Compound, Space group, Case, Theory, Remark, Result
the gas-phase dissociation Mo(Me-amd) → Mo + Me-amd, -, "Me-amd: N,N'-dimethylacetamidinato", r2SCAN-D4//ωB97X-D3(BJ), not checked against measurements, bond dissociation energy at 0 K 2.48 eV
"hydroxylated monoclinic HfO2(001), with 7.6 bridging OH per nm²", -, "band of the umbrella of CH3 bonded to Si (3 modes per cell) at the reacting site after the step O-H* + SiMe3(NMe2) → O-SiMe3* + HNMe2, 1.1 nm² cell", r2SCAN+rVV10, such values missed their lab check in r2SCAN+rVV10; the product may have lower forms, ν̃_harm of the band's lowest-wavenumber component 1250 cm-1; harmonic frequency ω of the band's highest-frequency mode 1263 cm-1; ω_harm for an E-field along the surface normal 1262 cm-1; harmonic wavenumber ν̃ probed by an in-plane electric field 1253 cm-1
amorphous SiCN:H with a hydrogen content of 39 at.% (simulation cell Si₃₆N₂₂C₂₈H₅₄), -, "reaction Si-C + HF → Si-F + H-C of one molecule with one Si-C bond, for one 1.87 Å bond chosen for a low-energy transition state, attacked Si bonded to 4 C, leaving C bonded to 1 H and 3 Si at 85°, 104° and 123° to that bond", transition-state theory on r2SCAN+rVV10, not checked against measurements; the glass is a bond-switching model; may be several orders of magnitude too high; no tunnelling or back reaction, "lg k at 25 °C (rate constant k in s⁻¹, reactant molecule already beside the bond) -4.4; log₁₀ of the pseudo-first-order rate constant per bond in s⁻¹, in equilibrium with gas at 1 bar and 25 °C -4.4"
monoclinic zirconium oxide, "P2₁/c, no. 14", "Mo_Zr center, M_tot = 0 μ_B at q = +2, M_tot = 1 μ_B at q = +1", HISS, such values missed their lab check, full width at half maximum of the emission band at 0 K for electron capture at charge +2 0.61 eV
aqueous-phase reaction of F⁻ with Si(SiH₃)₂(OH)-SiH₃ (Si cluster model) that breaks the Si-Si bond, -, "1 further explicit water, etchant at 1 mol/L, associative path", r2SCAN-D4/SMD//B3LYP-D4, "this method missed its lab check; in ωB97M-V/SMD it lies below a neighboring minimum, so is no barrier from that side; with so few waters the separated reactants lie too high, so the etchant seems too reactive", "relative Gibbs energy of the third transition state (hydrogen transfer, 25 °C, separated reactants = 0) 2.2 kJ/mol"
"HfO₂ in the tetragonal P42/nmc structure with Al replacing 6.25% of the cations, charge-balanced by vacancies on 1.56% of the O sites", -, "epitaxial constraint: polar phase (111), biaxial strain 0%, orientation of lowest energy for this phase, 1 SQS, Hf₃₀Al₂O₆₃", r2SCAN+rVV10, "the tetragonal cell is distorted, and is tetragonal only on average", average transverse effective charge Z*T of Al 3.09 e; average transverse effective charge Z*T of Hf 5.17 e; average transverse effective charge Z*T of O -2.56 e
an adlayer of BH on Mo(321), -, 1.11 nm² cell, optB88-vdW//rev-vdW-DF2, -, "ΔEf per adsorbate at 16.2 nm^-2 vs. BH₃(g) and H₂(g), mean -1.64 eV; ΔEf per adsorbate at 21.6 nm^-2 vs. BH₃(g) and H₂(g), mean -1.47 eV; ΔEf per adsorbate at 22.5 nm^-2 vs. BH₃(g) and H₂(g), mean -1.44 eV; ΔEf per adsorbate at 23.4 nm^-2 vs. BH₃(g) and H₂(g), mean -1.41 eV"
CCCCC adsorbed on Si-terminated IrSi(011) (axes b < a < c), -, -, rev-vdW-DF2, -, "Bader net charge Q_ads -2.20 e; adsorbate-induced work function change, one adsorbate per 1.57 nm² 0.05 eV; highest harmonic vibrational frequency of the adsorbate 1856 cm-1"
the aqueous cleavage of the Ge-O bond of Ge(OH)2F-OGe(OH)3 (a cluster model of GeO2) by HF2⁻, -, "3 further explicit waters, etchant at 1 mol/L, associative path", ωB97M-V/SMD//B3LYP-D4, this method missed its lab check, "ΔG‡(25 °C, largest rise from reactants or any earlier minimum) 32.9 kJ/mol; log10(k_Eyring/s⁻¹) per bond at 25 °C with 1 mol/L etchant 7.0"
RuH₂(CO)₃ → RuH(CO)₃ + H (gas phase), -, -, r2SCAN-D4//ωB97X-D3(BJ), not checked against measurements, bond dissociation energy at 0 K 2.91 eV
splitting of surface-bound AlH(Me-amd) into AlH and Me-amd adsorbates on the (111) face of rhodium, -, "Me-amd: N,N'-dimethylacetamidinate", rev-vdW-DF2, this method puts whole depositions too far uphill, ΔE of reaction with adsorbates at infinite separation 0.69 eV
graphite(0001), -, "one impact of a neutral 5 eV Ar atom, incident at 45° from the normal, on a line that passes 1.26 Å from C at the top and 0.43 Å from C at the top, slab at 0 K", r2SCAN molecular dynamics, "not checked against measurements; one trajectory, not a mean", final polar angle of the scattered Ar atom relative to the surface normal 59 deg; lab-frame scattering angle of reflected Ar w.r.t. its incident direction 76 deg